First-principles data

single gas-phase pair of neutral Ni and Rh atoms, lowest electronic state found, relative to the separate atoms
functional: scalar-relativistic MP2
remark: not checked against measurements; far from CCSD(T), as second order isn't enough
interaction energy ΔE_int at 1.4 Å: 13.07 eV
interaction energy ΔE_int at 1.5 Å: 6.030 eV
interaction energy ΔE_int at 1.6 Å: 1.502 eV

monoclinic (P21/c) Hf0.5Zr0.5O2 with Sc on 6.25% of the cation sites and compensating vacancies on 1.56% of the O sites, clamped to the polar phase's (111) plane at +3% biaxial strain, in its own lowest orientation, one quasi-random Hf15Zr15Sc2O63 cell
functional: r2SCAN+rVV10
average effective coordination number of Sc: 6.1
average bond distance of Sc to its bonded neighbors: 2.130 Å
average effective coordination number of Hf: 6.7
average bond distance of Hf to its bonded neighbors: 2.127 Å
average effective coordination number of Zr: 6.6
average bond distance of Zr to its bonded neighbors: 2.138 Å

c-boron monoarsenide, nickel on the boron site, charge -1, 2 unpaired electrons
functional: r2SCAN + T-matrix
remark: not checked against measurements; leaves out scattering by the defect's spin or reorientation
phonon-scattering resonance frequency f_res: 1.8 THz

w-GaN with Be at 18.8% of the metal sites and charge-balancing vacancies at 6.25% of the N sites, stress-free, one quasi-random Ga39Be9N45 cell, single domain
functional: HSE06 hybrid DFT
remark: the same calculation in r2SCAN+rVV10 missed its lab check
d33 piezoelectric coefficient: 3.0 pm/V
d31 piezoelectric coefficient: -1.6 pm/V
d15 piezoelectric coefficient: -2.8 pm/V
film piezoelectric modulus d33,f under substrate clamping, along c: 2.17 pm/V

F⁺ elimination from RhF(CO)2⁺ in vacuum to yield Rh(CO)2
functional: ωB97M-V//ωB97X-D3(BJ)
remark: not checked against measurements
ΔE_diss(0 K): 12.56 eV

amorphous InGaZnO4 of low density (5.24 g/cm³), O atom (of a hydroxyl; neighbours Zn at 2.01 Å (which has 4 O), Zn at 2.10 Å (4 O), Zn at 2.19 Å (4 O); H at 0.988 Å; 0.99 Å from the defect) at interstitial H (charge -1; as a hydroxyl; nearest metals Zn at 2.4 Å, Zn at 2.5 Å, Zn at 2.6 Å, In at 3.1 Å and Ga at 3.3 Å)
functional: LAK on r2SCAN geometries
remark: such values missed their lab check; a learned potential made the glass; metals trap two of the electrons, and in HSE06 such forms are almost never as stable as charge +1; includes a lasting rearrangement of the glass
electric quadrupole coupling constant C_Q of the O-17 nucleus: -4.95 MHz
quadrupolar asymmetry: 0.72

Si2N2O in Cmc21, interstitial H, net spin 0 μB at charge +1 and 1 μB at charge 0
functional: DD-r2SCAN
remark: a lower electronic state was found; one charge is never the lowest (negative U); such values missed their lab check
ΔE_rel at q = +1, initial geometry q = 0: 5.25 eV

the reaction Ti(N(CH3)2)2* + H* → Ti(N(CH3)2)* + HN(CH3)2* on Si/Ti-terminated Ti5Si3(0001)
functional: optB88-vdW//rev-vdW-DF2
remark: this method puts whole depositions too far uphill; the program warned about an electronic state
reaction energy relative to isolated adsorbed species, without coadsorbate interactions: 1.60 eV

lead zirconate titanate 50/50 in R3m, No. 160, interstitial aluminum atom
functional: DD-RSH-CAM
remark: not converged with the cell's size; a lower state may be missing; this method missed its lab check
(2+/+) CTL above the VBM: 4.04 eV
(2+/+) CTL below the CBM: 0.35 eV

interstitial O in a stack of amorphous Al2O3 between Mo(110) electrodes with 6.2 more O per nm², 1.4 Å from the electrode's outer plane at interface 1, 8.9×10¹³ per cm²
functional: LAK
remark: one site in one model; the defect moves or rebonds away from this site
electron transfer to the electrode from the defect (QTAIM/Bader), number of electrons: -1.03
Bader charge of the O atom: -1.39 e

platinum in Fm-3m, No. 225, interstitial fluorine atom, most stable site, F next to 4 Pt, F taken from F2 gas
functional: r2SCAN+rVV10 on rescaled r2SCAN geometries
remark: not checked against measurements; run without spin, though r2SCAN would give the crystal moments
E_sol (no ZPE): 2.34 eV
solution energy including r2SCAN zero-point energy: 2.37 eV

Cu3Au-type ScIr3
functional: r2SCAN + Boltzmann transport
remark: this method missed its lab check; the mean free path is too short for Boltzmann transport to be reliable
intrinsic (phonon-limited) resistivity ρ at 295 K: 21.3 uOhm cm
intrinsic (phonon-limited) resistivity ρ at 373 K: 26.6 uOhm cm
intrinsic (phonon-limited) resistivity ρ at 673 K: 44.8 uOhm cm